DFT results

We ran DFT (r2SCAN) on a neutral oxygen vacancy (site 4 of 4) in monoclinic MgTiNb2O8 [#5] (24-site supercell) and found that its mean outward displacement of first-shell atoms from the defect site is 0.137 Å and its maximum host-atom displacement Δr_max is 0.359 Å.
We ran DFT (r2SCAN) on monoclinic Sr4NiPd3Se8 [#12] and found that its cell volume per atom is 25.8 A^3/atom.
When tetragonal CsKMg2Sb2 [#99] is calculated with MS2, the calculated width of the largest electronic gap close to EF is 1.263 eV and the calculated energy gap between occupied and unoccupied states is 1.263 eV.
When a neutral indium vacancy (5-fold site) in a sheet of In2SSeTe (35-site supercell) is calculated with DFT (r2SCAN) (remark: doubtful: the cells may differ in a second way, such as a distortion that only some of them made, so their differences needn't come from the stated change), the vacuum work function is 4.65 eV.